TiCl3* dissociation to TiCl2* and Cl* on C54-phase TiSi2(131) with mixed Si/Ti termination (indexed with a < b < c); RPBE//rev-vdW-DF2 (remark: this method puts whole depositions too far uphill); reaction energy with each species adsorbed separately -0.16 eV
Ir(111) with a terrace F density of 3.9 per nm², etch step *IrF4 + *F → IrF5(g) (the Ir is an adatom, and takes F from the terrace), 1.02 nm^2 surface supercell; rev-vdW-DF2//r²SCAN+rVV10 (remark: not checked against measurements; the open-shell product is less sure); ΔEr for forming the separated products 3.50 eV; E_des of the gaseous product 3.22 eV; ΔE_des of the volatile product from its most stable adsorbed configuration located 3.28 eV
Si(100)-(2×1) passivated with one H per dimer atom (two per dimer), etch step (*Si)SiH3 + *Si-H → *Si-*Si + SiH4(g), where the two that stay were already bonded before the step (SiH4 leaving, with a neighbour's H; once the site has reacted with 2 H2), 1.18 nm^2 surface supercell; RPBE//r²SCAN+rVV10 (remark: r2SCAN+rVV10 missed its lab check on desorption); ΔEr for forming the separated products 0.95 eV
methylated amorphous SiO2 with 2.8 × 10¹⁴ Si-CH3/cm² and 1.4 × 10¹⁴ OH/cm² (SiOCH model), reaction [C4H12NSi]* + Ru(cymene)(chd) → [C4H12NSi]Ru(cymene)* + chd (Ru(cymene)(chd) = (1,3-cyclohexadiene)(p-cymene)ruthenium) at a full inhibitor layer of bis(dimethylamino)dimethylsilane (bound by SiMe2(NMe2)2 + H* → SiC4H12N* + C2H7N; 0.7 per nm²), simulation cell cross-section 1.45 nm²; HSE06-D3(BJ)//r²SCAN+rVV10 (remark: not checked against measurements; one patch of a glass that a learned potential made; the slab may have a lower form); ΔE, separated reactants → separated products 2.13 eV
bare TiN(100) surface, reaction [C2H6N]* + Ru(PhEt)(Et-chd) → [C2H6N]Ru(PhEt)* + Et-chd (Ru(PhEt)(Et-chd) = (1-ethyl-1,4-cyclohexadiene)(ethylbenzene)ruthenium) at a full inhibitor layer of bis(dimethylamino)dimethylsilane (bound by SiMe2(NMe2)2 → SiC4H12N* + C2H6N*; 1.1 per nm²), less one molecule per cell,, simulation cell cross-section 1.78 nm²; r²SCAN+rVV10 (remark: not checked against measurements); ΔE, separated reactants → separated products -0.21 eV
reaction cyclo[C(CH3)CHC(CH3)OSiO]* → SiOC(CH3)(CHC(CH3)(O))* on Rh(111); r²SCAN+rVV10//rev-vdW-DF2 (remark: not checked against measurements; the slab's lower magnetic state isn't used); reaction energy with each species adsorbed separately -0.04 eV
elementary step SiHI* + * → SiH* + I* on Mo(321); rev-vdW-DF2 (remark: not checked against measurements); reaction energy with each species adsorbed separately -2.05 eV
O* + H2* → H* + OH* on Ru(10-11); r²SCAN+rVV10//rev-vdW-DF2 (remark: not checked against measurements); reaction energy with each species adsorbed separately -0.31 eV
x = 1.75 composition of a-SiOₓ modeled by Si40O70, reaction Si-Si + HF → Si-F + H-Si of one molecule with one Si-Si bond, breaking one 2.29 Å bond picked to give a low-energy transition state, where the target Si bonds to 3 O and 1 Si and the outgoing Si to 3 O and 1 Si, making angles of 100°, 109° and 120° with the bond being broken; r²SCAN+rVV10 (remark: this method missed its lab check on reaction energies; the glass is a bond-switching model); ΔEr with respect to the isolated gas molecule and the empty glass host (exothermic if < 0) -1.21 eV
loss of a C atom from CH3C* to the Al-terminated RuAl(100) surface, leaving CH3* + C*; RPBE//rev-vdW-DF2 (remark: not checked against measurements); reaction energy with each species adsorbed separately -0.30 eV
Si0.5Ge0.5(100), with OH on each dimer's Si and H on its Ge, on alternate sides of the row, reaction OH* + aniline → NHPh* + H2O, simulation cell cross-section 1.22 nm²; HSE06-D3(BJ)//r²SCAN+rVV10 (remark: not checked against measurements; one random arrangement of the alloy); ΔEr for forming the adsorbed products from the non-interacting reactants -0.64 eV; ΔE, separated reactants → separated products -0.01 eV; by-product desorption energy 0.63 eV
reaction Cu(dmap)2* → Cu(dmap)* + dmap* on Cu(111), dmap: 1-dimethylamino-2-propoxide; r²SCAN+rVV10//rev-vdW-DF2 (remark: this method puts whole depositions too far uphill); reaction energy with each species adsorbed separately -0.74 eV